HSE gives MgLa$_2$CN (space group Cmmm, #65) (periodic 1/1 multilayer) a theoretical band gap of 0.00 eV.
HSE predicts that Cu6InSn (space group P4/mmm) (1 + 1 superlattice) has a theoretical band gap of 0.00 eV.
MVS predicts that a two-dimensional crystal of GaSe has a theoretical band gap of 3.10 eV.
HSE predicts that FrKAg$_2$Te$_2$ (space group P$\bar{3}$m1, #164) has a theoretical band gap of 1.25 eV.
HSE predicts that RbScSeS (space group Pc, #7) (periodic 2/2 multilayer) has a theoretical band gap of 2.62 eV.
HSE predicts that Rb$_2$AgP (space group Cmcm, #63) has a theoretical band gap of 1.84 eV.
In experiments on Y2BiO2 (I4/mmm), the band gap is 0 eV (a metal, no gap). HSE predicts that Y$_2$BiO$_2$ (space group I4/mmm, #139) has a theoretical band gap of 0.00 eV.
DFT-LDA gives CsKCAs$_2$ (space group C2/m, #12) (periodic 4/4 multilayer) a theoretical band gap of 1.27 eV.
r²SCAN gives VWO$_4$ (space group P2$_1$/m, #11) (periodic 4/4 multilayer) a theoretical band gap of 0.00 eV.
GGA-PBEsol gives CoPdMnNi (space group R3m, #160) (periodic 1/1 multilayer) (remark: doubtful) a theoretical band gap of 0.00 eV.
HSEsol gives SrCaAg$_2$As$_2$ (space group P$\bar{3}$m1, #164) a theoretical band gap of 0.40 eV.
MS-B86bl predicts that ZnHfO$_3$ (space group R3c, #161) has a theoretical band gap of 3.86 eV.